r2SCAN+rVV10 predicts that the (110) surface of Mg2HgZnS4 in I-42m has a γ_surf of 0.6 J/m^2.

r2SCAN gives the (310) surface of Ag2GeSeS2 in Cc a γ_surf of 0.3 J/m^2.

r2SCAN+rVV10 gives the (102) surface of In2GeS in I-42d a γ_surf of 0.7 J/m^2.

r2SCAN gives the (311) surface of HfZrFe4 in F-43m a γ_surf of 2.5 J/m^2.

r2SCAN gives the (10-10) surface of Ta3Te2 in R32 a γ_surf of 0.1 J/m^2.

r2SCAN gives the (001) surface of Cu2HgSiTe3S in Cm (remark: may be polar) a γ_surf of 0.7 J/m^2.

r2SCAN+rVV10 predicts that the (112) surface of PbLa2Se4 in I-42d has a γ_surf of 0.7 J/m^2.

r2SCAN gives the (101) surface of SrBi2Nb2O9 in I4/mmm (remark: perhaps lowered by a distortion) a γ_surf of 0.9 J/m^2.

r2SCAN gives the (31-1) surface of Cd2Sn2Sb3P in C2 a γ_surf of 0.4 J/m^2.

r2SCAN predicts that the (112) surface of Ir5In2Sn5 in I4mm has a γ_surf of 1.3 J/m^2.

r2SCAN+rVV10 gives the (210) surface of CuIn2Se4 in Fd-3m a γ_surf of 0.5 J/m^2.

r2SCAN+rVV10 predicts that the (111) surface of In2SnTe in I-42d has a γ_surf of 0.6 J/m^2.

r2SCAN gives the (110) surface of AlTa3O9 in Pmc2_1 a γ_surf of 0.9 J/m^2.

r2SCAN predicts that the (110) surface of CuSiON in Pmc2_1 has a γ_surf of 1.8 J/m^2.

r2SCAN gives the (001) surface of tetragonal scheelite BiVO4 in I41/a a γ_surf of 0.4 J/m^2.

r2SCAN gives the (10-17) surface of Sc2SbTe in R-3m a γ_surf of 0.6 J/m^2.

r2SCAN gives the (010) surface of VWNi6 in Pmm2 a γ_surf of 2.8 J/m^2.

r2SCAN+rVV10 predicts that the (01-15) surface of HgZnSeS in R3m (remark: may be polar) has a γ_surf of 0.6 J/m^2.

r2SCAN gives the (30-31) surface of DyMgAl in P-62m a γ_surf of 1.3 J/m^2.

r2SCAN+D4 gives the (0001) surface of 1T-ZrSe2 in P-3m1 a γ_surf of 0.1 J/m^2.

r2SCAN+rVV10 gives the (10-10) surface of Ta3Te4 in P6_3/m a γ_surf of 0.7 J/m^2.

r2SCAN predicts that the (0001) surface of SnV2O6 in P-31m has a γ_surf of 0.6 J/m^2.

r2SCAN predicts that the (100) surface of Pd13Te2 in C2/m has a γ_surf of 1.3 J/m^2.

r2SCAN gives the (511) surface of Ca3Zr2O7 in Cmcm a γ_surf of 1.2 J/m^2.